Within PW91, TaNb (space group Pm-3m) is found to have a Debye characteristic temperature from elastic data of 246.2 K. When Nb0.5Ta0.5 (alloy, Im-3m) is measured, the Debye temperature is 261 K.
Cu2MoRu (space group P4/mmm, No. 123) was studied in DFT (PBEsol), where its Debye characteristic temperature from elastic data equals 388.7 K.
GaAl3N4 (space group P-4m2, No. 115) was studied in DFT (PBEsol), where its Debye characteristic temperature from elastic data equals 805.3 K.
Within AM05, HgZn2S3 (space group P3m1, No. 156) is found to have a Debye characteristic temperature from elastic data of 260.7 K.
GaInBP3 (space group P3m1, No. 156) was studied in DFT (PBEsol), where its Debye characteristic temperature from elastic data equals 414.6 K.
NiAs-type nickel antimonide was studied in DFT (PBEsol), where its Debye characteristic temperature from elastic data equals 327.9 K.
RhNiAl2 (space group P4/mmm) was studied in DFT (PBE), where its Debye characteristic temperature from elastic data equals 473.4 K.
Cd2BeSeTe2 (space group I-4m2, No. 119) was studied in DFT (PBEsol), where its Debye characteristic temperature from elastic data equals 207.4 K.
Within DFT (PBEsol), TaW2 (space group I4/mmm, No. 139) is found to have a Debye characteristic temperature from elastic data of 344.7 K.
Within DFT (PBEsol), NbTi3N4 (space group Cmmm) is found to have a Debye characteristic temperature from elastic data of 861.2 K.
Within DFT (PBEsol), Ru3Cu (space group P-6m2, No. 187) is found to have a Debye characteristic temperature from elastic data of 481.9 K.
Within DFT (PBEsol), InAlSb2 (space group P3m1) is found to have a Debye characteristic temperature from elastic data of 228.7 K.
CdZn2Se2Te (space group P3m1, No. 156) was studied in DFT (PBEsol), where its Debye characteristic temperature from elastic data equals 219.1 K.
MgZn2Se2Te (space group P3m1, No. 156) was studied in DFT (PBEsol), where its Debye characteristic temperature from elastic data equals 231.8 K.
TaAlN2 (space group P3m1, No. 156) was studied in DFT (PBEsol), where its Debye characteristic temperature from elastic data equals 437.0 K.
Within DFT (PBEsol), Sn2SbAs (space group P4/mmm, No. 123) (remark: doubtful) is found to have a Debye characteristic temperature from elastic data of 231.0 K.
YScB4 (space group Pmmm) was studied in PET-OMAD-S (machine-learned potential), where its Debye characteristic temperature from elastic data equals 871.4 K.
Ge3C (space group P-4m2, No. 115) was studied in GFN1-xTB (tight binding), where its Debye characteristic temperature from elastic data equals 377.2 K.
Within DFT (r2SCAN), IrRhAg2 (space group P3m1, No. 156) is found to have a Debye characteristic temperature from elastic data of 295.5 K.
Within DFT (PBEsol), wurtzite boron phosphide (P = 2 GPa) is found to have a Debye characteristic temperature from elastic data of 1073 K. In the lab, BP (F-43m) at ambient pressure shows a Debye temperature of 985 K.
hcp zirconium was studied in DFT (PBEsol), where its Debye characteristic temperature from elastic data equals 258.8 K. When it is measured, the Debye temperature is 291 K (low-temperature value).
Sc4SeN3 (space group Pm-3m, No. 221) was studied in DFT (PBE), where its Debye characteristic temperature from elastic data equals 672.8 K.
Within DFT (PBEsol), wurtzite beryllium sulfide (space group P6_3mc, No. 186) is found to have a Debye characteristic temperature from elastic data of 708.5 K.
Cu (space group Fm-3m) was studied in DFT (PBEsol), where its Debye characteristic temperature from elastic data equals 377.8 K. When it is measured, the Debye temperature is 315 K (fcc).